Calculated properties

r2SCAN run on RuSi in Pm-3m, Ga on Si's site (remark: not checked against measurements; may not be converged with the cell's size) finished: solution energy of Ga relative to bulk Ga and bulk Si = 0.10 eV
LC-ωPBE-D3(BJ)/SMD//B3LYP-D4 run on Ge(GeH3)3-GeH3 + H2SO5 reaction in water (Ge–Ge bond oxidation, Ge cluster model), one-step oxidation by 1 molar preassociated etchant with 3 added explicit waters (remark: this method missed its lab check; the change with temperature is unreliable; ωB97M-V's barriers for Ge and SiGe are far above those from measured etch rates) finished: common logarithm of the transition-state theory (TST) rate per bond per second with 1 molar pre-associated etchant at 80 °C = -12.8, common logarithm of the transition-state theory (TST) rate per bond per second with 1 molar pre-associated etchant at 130 °C = -10.7
r2SCAN+rVV10 run on Al2SiO5 in the amorphous state, reaction Al-O + NH3 → Al-NH2 + H-O of one molecule with one Al-O bond, representative Al–O bond of 1.8 Å, attacked Al 4-coordinated by O, leaving O bonded to 1 Si and 2 Al at 92° and 138° to the bond, reactant complex with the molecule alongside (remark: a learned potential made the glass; other bonds change too) finished: partial charge of the attacked aluminum from Bader analysis = 2.51 e, leaving O Bader charge = -1.66 e, Bader charge of the molecule-derived N = -1.42 e, q_Bader(transferred H) = 0.46 e
HSE06 on r2SCAN geometries run on amorphous In-Ga-O with In:Ga = 1:5, Ga atom (bonded to 4 O; 2.38 Å from the defect) at an O vacancy (charge +2; the missing O was bonded to 3 Ga; nearest metals Ga at 2.1 Å, Ga at 2.4 Å, Ga at 3.0 Å, Ga at 3.1 Å and Ga at 3.6 Å) (remark: such values missed their lab check; a learned potential made the glass; includes a lasting rearrangement of the glass) finished: ⁷¹Ga quadrupolar coupling constant C_Q = -24.3 MHz
TASK run on interstitial H near the interface of SiO2 on relaxed Si0.75Ge0.25(001), 8.6 Å deep in Si0.75Ge0.25 from interface 1, bonded to 2 Si in the +1 charge state and to 1 Si in the -1 state (remark: one site in one model; shallow levels aren't counted; its depth differs with its charge) finished: stable charge state at the VBM of Si0.75Ge0.25 = 1 e, charge state with the lowest formation energy for EF at the CBM of Si0.75Ge0.25 = -1 e
r2SCAN-D4//ωB97X-D3(BJ) run on gas-phase abstraction Ti(N(CH3)2)2Cl2 + Cl → Ti(CH3NCH2)(N(CH3)2)Cl2 + HCl (remark: the same calculation in ωB97M-V missed its lab check on transition metals' reaction enthalpies) finished: ΔHr(T = 298 K) = -75.0 kJ/mol
rev-vdW-DF2 run on atomic Cl adsorbed on Si-terminated PtSi(011) (axes b < a < c) precovered with 7.6 Pt per nm², 1.58 nm² cell (remark: this method missed its lab check on clean surfaces; the surface itself rearranges; the layer has a lower arrangement that the search missed) finished: adsorption energy (negative values indicate binding) = -3.48 eV, ΔE_ads relative to the clean surface (positive = weaker adsorption) = 0.33 eV
harmonic transition-state theory on rev-vdW-DF2 run on the reaction HCHO* → HCO* + H* on Rh(111) precovered with 1.9 (Cp) per nm², 1.57 nm² cell (remark: this method missed its lab check on clean surfaces' barriers; any barrier to entering the layer is left out) finished: decadic logarithm of the reactive sticking coefficient at 300 °C in the absence of blocking by the layer = 0.0
HSE06 on r2SCAN geometries run on a-In–Ga–Zn–O with cation ratio In:Ga:Zn = 1:2:1, Ga atom (bonded to 4 O at 1.84 to 1.91 Å) (the higher in coupling of 2 such), defect-free, melt-quenched sample 6 (remark: such values missed their lab check; a learned potential made the glass) finished: ⁷¹Ga quadrupolar coupling constant C_Q = 34.3 MHz
transition-state theory with Eckart tunneling on CCSD(T)//ωB97X-D3(BJ) run on gas-phase ligand-exchange reaction ZnCl2 + SiH(CH3)3 → ZnHCl + SiCl(CH3)3 (remark: not checked against measurements; its basis overbinds saddles with such heavy atoms, so the barrier is probably too low) finished: log10 rate constant (cm3 molecule-1 s-1, 100 °C, high-P limit) = -24.8, log10 rate constant (cm3 molecule-1 s-1, 200 °C, high-P limit) = -22.4, log10 rate constant (cm3 molecule-1 s-1, 300 °C, high-P limit) = -20.8, log10 rate constant (cm3 molecule-1 s-1, 400 °C, high-P limit) = -19.7
ωB97X-D3(BJ) run on gas-phase oxidative addition Pt(CH3)2(cod) + HF → PtH(CH3)2(cod)F, cod: 1,5-cyclooctadiene (remark: the path may end in a higher isomer of the product) finished: net atomic charge of Pt in the product from Hirshfeld population analysis = 0.50 e
rev-vdW-DF2//r2SCAN+rVV10 run on MeOH adsorbed on fluorinated α-Al2O3(0001), with 5.1 terminal F and 5.1 bridging F per nm², coverage 0.73 per nm², intact (remark: not checked against measurements; a bond of the surface opens) finished: E_ads (negative for stable adsorption) = -1.42 eV